Computed values

At the HSE06 level, VCr3B2 (No. 42) (remark: doubtful: the cell and its end members may not have kept one structure) shows an energy of mixing from Cr2B and V2B in the I4/mcm structure of -4.738 meV/atom.